First-principles data

orthorhombic manganese nickel silicide (MnNiSi) [#62] was studied in r2SCAN meta-GGA, where its mean linear thermal expansion (1000 K) equals 13.8 ppm/K.
Within PBEsol with spin–orbit coupling, MgZn2-type ZrRe2 is found to have a resistivity rise at 300 K of 0.36 % per K, a resistivity at 77 K of 16 μΩ cm, a resistivity of 8nm wire along best of three axes at 300 K of 100 μΩ cm, a current weighted mean free path at 300 K of 1.6 nm, a Drude lifetime at 300 K of 5.0 fs and an electronic thermal conductivity by Wiedemann Franz at 300 K of 7.9 W/(m K).